Simulation summary

[DFT (LDA)] Fe₂Pd₅Pt intermetallic [I4/mmm]: K_MCA (> 0 for an easy axis) = 0.605 MJ/m³, orbital magnetic moment μL of the most magnetic species = 0.083 Bohr magnetons, mixing energy relative to FePd₃ and FePt₃ in the Pm3̄m structure = -8.114 meV atom⁻¹, Voigt-Reuss-Hill Poisson ratio ν_VRH = 0.330, longitudinal wave velocity of the polycrystalline aggregate = 5.231 km/s, transverse acoustic velocity vT in polycrystalline form = 2.636 km/s
[DFT-PBEsol] Tl2MnBrCl5 [I4mm]: K_MCA (> 0 for an easy axis) = -0.141 MJ/m³, orbital magnetic moment μL of the most magnetic species = -0.002 Bohr magnetons, mixing energy relative to Tl₂MnBr₆ and Tl₂MnCl₆ in the Fm3̄m structure = 1.158 meV atom⁻¹, Voigt-Reuss-Hill Poisson ratio ν_VRH = 0.305, longitudinal wave velocity of the polycrystalline aggregate = 2.484 km/s, transverse acoustic velocity vT in polycrystalline form = 1.315 km/s